{"formula": "Al4AsSb3", "sg": "I-42m", "case": "neutral Al vacancy (site 2 of 2), 32-atom cell, from the pure elements", "xc": "PET-MAD-S 1.6+D3(BJ) (machine-learned potential)", "formation energy [eV]": 3.1}